Calculated properties

According to r2SCAN+rVV10, the reaction N-H* + N-SiH2(NEt2)* → (N)2SiH2* + HNEt2 (later ligand exchange; following N-H* + SiH2(NEt2)2 → N-SiH2(NEt2)* + HNEt2; the grafted Si is bonded to one NH of the surface) on β-Si3N4(0001) with 6.0 NH2 and 6.0 NH per nm² (1.50 nm² cell) has a distance between H and N at the transition state, the shorter of two bonds the reaction forms of 1.03 Å, a TS bond distance H-N, longer of the two bonds formed in the reaction of 1.60 Å, a transition-state interatomic distance of the Si–N bond made in the reaction of 1.89 Å, a TS bond length of the shorter of the two N–H bonds that are cleaved of 1.13 Å, a R(N-H) in the transition-state geometry, longer of the two bonds broken of 2.32 Å and a transition-state interatomic distance of the Si–N bond broken in the reaction of 1.87 Å.
At the r2SCAN+rVV10 level, the reaction imidazole → C3H3N2* + H* (by C-H scission, with the H going to the surface's N) on clean (100)-oriented TiN surface (1.16 nm² of surface per supercell) (remark: its electronic state is in doubt) shows a d_TS(H–N) of the bond formed in the reaction of 1.30 Å, a C–H separation at the saddle point for the bond that breaks of 1.38 Å and a lower bound on the imaginary frequency along the reaction coordinate at the transition state of 1256 cm-1.
According to r2SCAN+rVV10, the reaction O-H* + SiH(NMe2)3 → O-SiH(NMe2)2* + HNMe2 (SiH(NMe2)3 = tris(dimethylamino)silane) on methylated amorphous SiO2 (a model of SiOCH), with 2.8 Si-CH3 and 1.4 OH per nm² (1.45 nm² cell) (remark: one patch of a glass that a learned potential made; the slab may have a lower form) has a d_TS(H–N) of the bond formed in the reaction of 1.06 Å, a d_TS(Si–O) of the bond formed in the reaction of 2.48 Å, an O–H separation at the saddle point for the bond that breaks of 1.61 Å, a Si–N separation at the saddle point for the bond that breaks of 1.87 Å, a lower bound on the imaginary frequency along the reaction coordinate at the transition state of 63 cm-1 and a zero-point energy correction to the transition-state energy relative to the separated reactants of 0.12 eV.
According to r2SCAN+rVV10, the reaction Si-H* + Hf(NEtMe)4 → Si-Hf(NEtMe)3* + HNEtMe (ligand exchange on a hydrogen-ended surface) on Si(100) (2×1) surface with two H per dimer, one on each dimer atom (slab model with a 1.18 nm² lateral cell) (remark: crowded by its periodic images) has a transition-state interatomic distance of the H–N bond made in the reaction of 1.31 Å, a transition-state interatomic distance of the Hf–Si bond made in the reaction of 4.38 Å, a transition-state interatomic distance of the Si–H bond broken in the reaction of 1.84 Å, a transition-state interatomic distance of the Hf–N bond broken in the reaction of 2.18 Å and a lower-bound estimate of the transition structure's imaginary frequency of 926 cm-1.